Calculated properties

1. In6O12Te in R-3: r2SCAN+rVV10 net magnetic moment μ 0.00 μB/atom
2. Nb2Sn in I4/mmm: DFT (r2SCAN) net magnetic moment μ 0.00 μB/atom